First-principles data

Crystal	Space group	Theory	Volume [Å³/atom]
Al3In2GaP4As2	Cm	PBEsol	22.8